{"compound": "InAlO3", "space_group": "C2/m", "method": "r²SCAN", "mass per unit volume [g/cm^3]": 5.35, "energy relative to competing phases [meV/atom]": 37, "cohesive energy [eV atom⁻¹]": 5.45}
{"compound": "monoclinic Lu2SiO6", "space_group": "C2/c", "method": "r²SCAN", "mass per unit volume [g/cm^3]": 7.20, "cohesive energy [eV atom⁻¹]": 6.49}
{"compound": "orthorhombic intermetallic Ni9Zn2Ga7", "space_group": "Cmmm", "system": "slab: large", "method": "r²SCAN", "remark": "+0.85 eV and +0.62 eV on other faces", "CH3 adsorption energy (r2SCAN) [eV]": 0.84}
{"compound": "Ca2DyTaO6", "space_group": "Pc", "system": "(010) surface, against: GaAs", "method": "HSE06, as a correction to r2SCAN", "remark": "4f levels left out", "ionization energy (HSE06) [eV]": 7.18, "electron affinity (EA) from the HSE06 hybrid functional [eV]": 1.06}
{"compound": "trigonal Ra5Hg4As2 (radium mercury arsenide)", "space_group": "P-3m1", "method": "r2SCAN+D4", "E_exf [meV/Å²]": 17.7, "exfoliation energy without dispersion correction [meV/Å²]": 14.3}
{"compound": "orthorhombic Zn16Mg16OTe31", "space_group": "Cmm2", "method": "HSEsol", "atomic volume [Å³/atom]": 29.7}
{"compound": "Ag2Rh2O7", "space_group": "Fd-3m", "method": "SCAN", "formation energy per atom [eV atom⁻¹]": -0.56}
{"compound": "TlSe-type InTlTe2", "method": "HSE", "calculated direct gap E_g^dir [eV]": 1.21, "calculated E_g^SOC [eV]": 0.98, "mass per unit volume [g/cm^3]": 7.01, "energy relative to competing phases [meV/atom]": -69, "observed": "band gap = 0.86 eV (indirect)"}